| Formula | Symmetry | Theory | Volume-normalised absorption cross-section of a small spherical particle in water over 400–700 nm [μm²/μm³] | Volume-normalised absorption cross-section of a small spherical particle in water over 700–1350 nm [μm²/μm³] |
|---|---|---|---|---|
| IrNiTaZn | I-4m2, #119 | DFT (r2SCAN) | 10 | 3.3 |
| PtSc6Sn2 | P-62m, #189 | DFT (r2SCAN) | 17 | 6.9 |